DFT results

formula, case, theory, remark, result
MoO(OH)I₂/Mo(110), -, optB88-vdW//rev-vdW-DF2, the same calculation in rev-vdW-DF2 missed its lab check, "formation energy (against Mo(s), HI(g), H2O(g) and H2(g)) -6.70 eV"
V_O near the a-Al₂O₃/a-InGaZn₄O₇ interface, "a-Al₂O₃ side, 1.3 Å from interface 2, local coordination 2 Al + 1 In, Fermi level at the valence band maximum of a-InGaZn₄O₇, O₂ molecule reference", HSE, one site in one model; includes a wider rearrangement of the stack; not checked against measurements, formation energy (charge 0) 4.84 eV
"adsorbed H atom on CH-precovered Ir(111), CH precoverage 3.9 × 10¹⁴ cm⁻²", surface cell area 1.03 nm², r2SCAN+rVV10//rev-vdW-DF2, the same calculation in rev-vdW-DF2 missed its lab check on clean surfaces, formation energy (against H2(g)) -0.55 eV; change in adsorption energy from the clean surface (positive if weaker) 0.07 eV
cyclo-CCCH₂CHCCHCHCH₂ adsorbed on Rh(211), -, r2SCAN+rVV10//rev-vdW-DF2, the same calculation in rev-vdW-DF2 missed its lab check; the slab's lower magnetic state isn't used, formation energy (against CH4(g) and H2(g)) 8.10 eV
Al(CH3)2Cp adsorbed on Al/Ni-terminated NiAl(110), -, rev-vdW-DF2, this method missed its lab check, "formation energy (against Al(CH3)2Cp(g)) -1.26 eV; formation energy (against Al(s), CH4(g) and H2(g)) 5.78 eV"
RuO(dmpd) adsorbed on Ru(0001), "dmpd: 2,4-dimethylpentadienyl", optB88-vdW//rev-vdW-DF2, the same calculation in rev-vdW-DF2 missed its lab check, "formation energy (against Ru(s), CH4(g), H2O(g) and H2(g)) 5.21 eV"
SiH₂Cl on Co/Si-terminated CoSi(100) in the presence of preadsorbed chlorine (8.5 × 10¹⁴ atoms/cm²), surface cell area 1.17 nm², optB88-vdW//rev-vdW-DF2, "the same calculation in rev-vdW-DF2 missed its lab check on clean surfaces; the surface itself rearranges; the layer rearranges into a higher form than its reference, and a lower one may exist", "formation energy (against SiH4(g), HCl(g) and H2(g)) -0.41 eV; change in adsorption energy from the clean surface (positive if weaker) 1.71 eV"
F_i in a-In-Zn-O (In:Zn = 2:1), "site of a three-coordinate fluoride anion at charge -1, F bound to two Zn atoms at 2.05 and 2.34 Å and one In at 2.25 Å, Fermi energy at the conduction band edge, with respect to ½F₂", HSE, a learned potential made the glass; not checked against measurements; one site in one model, formation energy (charge -1) -2.85 eV
nitrogen substituting for oxygen in amorphous InGaZnO₄ with a low density of 4.75 g/cm³, "O site, host d(O–Zn) = 1.95, 2.00, 2.05 Å and d(O–In) = 2.06 Å, EF = E_CBM, μ = ½E(N₂) and ½E(O₂)", HSE06 (relaxed in HSE06), "a learned potential made the glass; not checked against measurements, and a related check on crystals missed; one site in one model", formation energy (charge +1) 5.59 eV; formation energy (charge 0) 4.88 eV; formation energy (charge -1) 4.01 eV
COH on (010)-oriented ScSi with a mixed Sc/Si terminating layer (crystal axes chosen so that c < a < b), -, rev-vdW-DF2, "this method missed its lab check; the program warned about an electronic state; some starts fell apart, so it may be short-lived", "formation energy (against CH4(g), H2O(g) and H2(g)) 2.12 eV"
atomic Cu adsorbed on Al-terminated θ-CuAl2(001) precovered with 10.9 Al per nm², surface cell area 1.46 nm², RPBE//rev-vdW-DF2, the same calculation in rev-vdW-DF2 missed its lab check on clean surfaces, formation energy (against Cu(s)) -0.51 eV
H_i point defect near the interface of a-HfO₂ on a-SiO₂, "z = 2.5 Å into a-SiO₂ (z = 0 at interface 2), nearest bonded atoms 1 O at q = +1 and 1 Si at q = -1, εF = ε_VBM of a-HfO₂, μ set by molecular H₂", HISS, one site in one model; not converged with the cell's size; not checked against measurements, formation energy (charge -1) 4.58 eV
interstitial O in amorphous In-Ga oxide (In:Ga = 1:5), "at a site where it rests at charge 0 as a peroxide ion, with O bonded to Ga at 1.91 Å, Ga at 2.04 Å, and O bonded to Ga at 2.08 Å, Ga at 2.21 Å, Fermi level at the conduction band minimum, against ½O2", HSE06 (relaxed in HSE06), "a learned potential made the glass; not checked against measurements, and a related check on crystals missed; one site in one model; includes a lasting rearrangement of the glass", formation energy (charge 0) 0.69 eV; formation energy (charge -1) -0.20 eV; formation energy (charge -2) -1.79 eV
TiF* on γ-TiAl(110) with Al termination, -, rev-vdW-DF2, this method missed its lab check, "formation energy (against Ti(s), HF(g) and H2(g)) -1.64 eV"
Cl_i in a-In-Ga-O (In:Ga = 1:1), "site where the -1 charge state is a chloride anion, Cl coordinated to three In atoms at 2.59, 2.60 and 2.78 Å, EF at the conduction band edge, with respect to 1/2 Cl₂", HISS, a learned potential made the glass; not checked against measurements; one site in one model, formation energy (charge -1) -1.26 eV
interstitial Cl in a non-crystalline In-Ga-Zn mixed oxide (In:Ga:Zn = 2:1:1 by moles of metal), "at a site where it rests at charge -1 as a chloride ion, with Cl bonded to In at 2.62 Å, In at 2.65 Å, In at 2.77 Å, In at 2.96 Å, In at 2.97 Å, Fermi level at the conduction band minimum, against ½Cl2", DD-PBE0, a learned potential made the glass; not checked against measurements; one site in one model, formation energy (charge -1) -0.53 eV
"Mo₂N(001) slab (β phase, Mo/N termination) with Mo(NH₂)I₃ adsorbed", -, r2SCAN+rVV10//rev-vdW-DF2, "the same calculation in rev-vdW-DF2 missed its lab check; the program warned about an electronic state; close to its periodic image, so may depend on the cell's size; some starts fell apart, so it may be short-lived", "formation energy (against Mo(s), HI(g), NH3(g) and H2(g)) -7.39 eV"
extra hydrogen atom in an interstitial position near the (001) Si/SiO₂ boundary (atomistic model 3), "5.6 Å into the amorphous SiO2 from interface 1, bonded to 1 O at charge +1, bonded to 1 Si at charge -1, Fermi level at the VBM of Si, against H2 molecules", r²SCAN, one site in one model; a lower state of another sort isn't counted; not checked against measurements, formation energy (charge 0) 2.38 eV
SiCl₂F adspecies on the Si termination of tetragonal MoSi₂(112), -, r2SCAN+rVV10//rev-vdW-DF2, the same calculation in rev-vdW-DF2 missed its lab check, "formation energy (against HF(g), SiH4(g), HCl(g) and H2(g)) -4.08 eV"
nitrogen incorporated in place of oxygen in an amorphous In-Zn-O network (In-to-Zn ratio of 1 to 1), "originally fourfold-coordinated O site, 1.95 Å to Zn, 2.07 Å to In, 2.08 Å to Zn, 2.14 Å to In, Fermi level at the bottom of the conduction band, ½N₂ and ½O₂ as references", HSE06 (relaxed in HSE06), "a learned potential made the glass; not checked against measurements, and a related check on crystals missed; one site in one model", formation energy (charge +1) 5.88 eV; formation energy (charge 0) 4.92 eV; formation energy (charge -1) 3.96 eV
CHCHCCCH/NiSi(111) with mixed Ni/Si termination, -, RPBE//rev-vdW-DF2, the same calculation in rev-vdW-DF2 missed its lab check, formation energy (against CH4(g) and H2(g)) 7.42 eV
fluorine incorporated in place of oxygen in an amorphous Ga-Zn-O network (Ga-to-Zn ratio of 2 to 1), "O site, pre-defect bonds to Ga of 1.84/1.86/1.87 Å, EF = EC, vs. ½F₂ and ½O₂", r²SCAN, a learned potential made the glass; not checked against measurements; one site in one model, formation energy (charge +1) 0.31 eV
V_O near the a-HfO₂/a-InGaZnO₄ interface, "a-InGaZnO₄ side, 5.1 Å from interface 1, local coordination 2 Ga + 1 In + 1 Zn, Fermi level at the valence band maximum of a-InGaZnO₄, O₂ molecule reference", HISS, one site in one model; the defect moves or rebonds away from this site; not converged with the cell's size; a lower structure may be missing; not checked against measurements, formation energy (charge +2) -3.49 eV
adsorbed SiHCH₃ on Si-terminated Mo₅Si₃(110), -, r2SCAN+rVV10//rev-vdW-DF2, "the same calculation in rev-vdW-DF2 missed its lab check; some starts fell apart, so it may be short-lived", "formation energy (against CH4(g), SiH4(g) and H2(g)) -0.74 eV"
SiFCH₃ adsorbate on Si-terminated RhSi(011) with the MnP structure (lattice axes b < a < c), -, optB88-vdW//rev-vdW-DF2, the same calculation in rev-vdW-DF2 missed its lab check, "formation energy (against CH4(g), SiH4(g), HF(g) and H2(g)) -2.15 eV"
ScI/Al₃Sc(111) with mixed Al/Sc termination, -, RPBE//rev-vdW-DF2, the same calculation in rev-vdW-DF2 missed its lab check, "formation energy (against Sc(s), HI(g) and H2(g)) -1.99 eV"
O-vacancy defect near the interface between Al₂O₃ and GaN(0001), "GaN(0001̄)/a-Al₂O₃, N face, interface 2, 2.9 Å into a-Al₂O₃, site coordinated by 3 Al, Fermi energy at the GaN valence-band edge, vs. O₂ molecules", HSE, one site in one model; not checked against measurements, formation energy (charge +1) 4.41 eV; formation energy (charge 0) 5.71 eV
one added water molecule (whole or as two hydroxyls) in amorphous Ga-Zn oxide (Ga:Zn = 1:5), "at a site beside a void where it rests at charge 0 as two hydroxyls, with O bonded to Ga at 1.83 Å, Zn at 1.89 Å, and O bonded to Zn at 1.97 Å, Zn at 2.07 Å, Fermi level at the conduction band minimum, against water vapour", r²SCAN, "a learned potential made the glass; not checked against measurements, and a related check on crystals missed; without dispersion; one site in one model; includes a lasting rearrangement of the glass", formation energy (charge 0) -1.02 eV
adsorbed Ir(CH₂CHCH₂)(CH₂CHCH) on the Si-terminated (011) facet of IrSi (axes chosen so that b < a < c), -, r2SCAN+rVV10//rev-vdW-DF2, the same calculation in rev-vdW-DF2 missed its lab check, "formation energy (against Ir(s), CH4(g) and H2(g)) 5.39 eV"
"SiBr₂N(CH₃)₂(ads) on Si-terminated TiSi₂(111), C54 phase", -, RPBE//rev-vdW-DF2, the same calculation in rev-vdW-DF2 missed its lab check, "formation energy (against CH4(g), NH3(g), SiH4(g), HBr(g) and H2(g)) 0.39 eV"
N_O in amorphous In-Ga-Zn-O (In:Ga:Zn = 3:1:2), "O site, pre-defect bonds to In of 2.08/2.09/2.12 Å, EF = EC, vs. ½N₂ and ½O₂", HSE, "a learned potential made the glass; not checked against measurements, and a related check on crystals missed; a single hole may be bound too weakly; one site in one model", formation energy (charge 0) 4.51 eV
Cl_O in amorphous In-Ga-Zn-O (In:Ga:Zn = 3:2:1), "O site, d(O–Ga) = 1.86, 1.95 Å and d(O–In) = 2.15 Å in the pristine structure, EF = E_CBM, chemical potentials from ½Cl₂ and ½O₂", HSE06 (relaxed in HSE06), a learned potential made the glass; not checked against measurements; one site in one model; includes a lasting rearrangement of the glass, formation energy (charge +1) 1.14 eV; formation energy (charge -1) 3.45 eV